At the r2SCAN+rVV10 level, the reaction As-Se + HF → As-F + H-Se of one molecule with one As-Se bond in amorphous As2Se3 (at one 2.49 Å bond picked for a low transition state, with the attacked As bonded to 3 Se, and the leaving Se to 2 As at an angle of 90° to the bond, before the molecule comes) (remark: a learned potential made the glass) shows a Bader charge of the attacked As of 0.60 e and a Bader charge of the leaving Se of -0.36 e.